Computed values

With PBEsol, we obtain for the (10-10) facet of HfZr2CN2 (P-3m1, no. 164) (film thickness 8.4 Å) a work function of 3.66 eV.
With PBEsol, we obtain for the (10-10) facet of Ti2Ga (P6_3/mmc, no. 194) (film thickness 3.9 Å) an E_surf of 2.32 J/m2.
Calculations on Cd_{Na} in NaIO2F2 (Cmcm, no. 63) (1/4 substitution) with r²SCAN yield a largest local magnetic moment (spin contribution) of 0.242 μ_B.
Calculations on ordered In0.4Al0.6P0.4As0.6 (R3m, no. 160) with PBEsol yield a lattice parameter along the a axis of 4.069 Å, a lattice constant c of 49.84 Å, a crystallographic density D_x of 4.163 g cm⁻³, a mean nearest-neighbour distance of 2.437 Å and a min. internuclear distance of 2.355 Å.
With r²SCAN, we obtain for Bi substituting for Se (site 1 of 3) in a sheet of PdTa2S3Se3 (1 in 9) a DOS near E_F (about ±0.4 eV) of 0.178 states/eV per atom.
Calculations on the (100) facet of CaCdF4 (Pmmn, no. 59) (film thickness 3.9 Å) with PBE0@PBE yield an ionization energy of 9.58 eV.
With PBE, we obtain for the (11-20) facet of ordered AlP0.5Sb0.5 (R3m, no. 160) (film thickness 4.1 Å) an ionization energy of 5.54 eV.
Calculations on WCrB8 (C2/m, no. 12) with PBEsol yield a lattice parameter along the a axis of 7.440 Å, a unit-cell parameter b of 2.904 Å and a lattice constant c of 7.406 Å.
Calculations on Cu_{Mn} in Rb2MnS2 (Ibam, no. 72) (1/6 substitution) with PET-OMat-S+D3(BJ) (machine-learned potential) (remark: not the ground state) yield a substitutional energy of 0.69 eV.
With PBE, we obtain for a neutral Cd vacancy in CdTiO3 (Imma) (40-atom cell, from the pure elements) (remark: doubtful: it includes the strain energy of another functional's geometry) an energy of formation of 4.07 eV.
Calculations on Ag substituting for Li (next to 8 Li) in Li3In (Fm-3m) (1 in 24) with vdW-DF-cx yield a DOS near E_F (about ±0.4 eV) of 0.377 states/eV per atom.
Calculations on Se_{As} in rock-salt aluminum arsenide (Fm-3m, no. 225) (1/27 substitution) with r²SCAN yield a lattice parameter along the a axis of 5.262 Å, a ⟨d⟩ from the doped site to its 6 NNs of 2.705 Å and a lattice volume change on a per-atom basis of 0.242 %.
Calculations on the (110) facet of CsCl-type AlNi (film thickness 16.4 Å) with r²SCAN (remark: doubtful: it includes the strain energy of another functional's geometry) yield an E_surf of 1.78 J/m2.
With PET-OMAD-S (machine-learned potential), we obtain for B substituting for Si (site 3 of 3) in Ge7Si3 (Cm) (1 in 9) a substitutional energy of 0.69 eV.
With revTPSS, we obtain for Mg2Cl3Br (P-6m2) (remark: doubtful: it includes the strain energy of another functional's geometry) an enthalpy of formation of -1.64 eV atom⁻¹.
Calculations on the (001) facet of HfTi2N3 (Immm, no. 71) (film thickness 13.9 Å) with PBE yield a DOS near E_F (about ±0.2 eV) of 0.387 states/eV per atom.